At the DD-r²SCAN level, the S-Ag pair (S_O–Ag_Zn) in ZnO (most stable geometry for each charge state) (remark: not checked against measurements) shows a defect relaxation volume for q = 0 of 17.2 Å³, a dE_f/dε for biaxial strain in the (001) plane, tension positive, q = 0 of -256 meV/% and a strain coefficient of the formation energy for uniaxial stress along [100], tension positive, charge state q = 0 of -70 meV/%.
According to rev-vdW-DF2, an ordered monolayer of the silanetriol C11H27NO3Si (O-H* + R-Si(OH)3 → O-Si(OH)2R* + H2O, R = 11-aminoundecyl) on α-quartz SiO2(0001) with 9.7 geminal silanols per nm² (3.25 molecules per nm², 2 per cell) (remark: this kind of calculation missed its lab check; such tilts were far too large; the silanes aren't cross-linked) has a mean tilt angle θ of the tails relative to the surface normal of 54 deg.